| formula | symmetry | case | theory | result |
|---|---|---|---|---|
| BiAl3O6 | R3, rhombohedral | - | MACE-MPA-0 (machine-learned potential) | c44 70.42 GPa; Poisson's ratio (Voigt–Reuss–Hill average) 0.290; longitudinal acoustic velocity (polycrystalline average) 6.740 km s⁻¹; polycrystalline shear wave velocity 3.667 km s⁻¹; θ_D from the mean sound velocity 559.5 K |
| RuCo2NiSi8 | P4/mmm, tetragonal | pressure: 2 GPa | PBEsol | volumetric change -1.053 % |
| Co2VMoO8 | C2/m, monoclinic | - | r2SCAN | computed E_g sampled on the k-grid (possibly larger than the full-zone gap, set to 0 when less than 0.1 eV) 0.00 eV |
| Fe3Ir4Ni2Si3 | P-3m1, trigonal | - | AM05 | DOS spin polarization near E_F -45.42 %; maximum spin magnetic moment on a single atom 2.795 μ_B |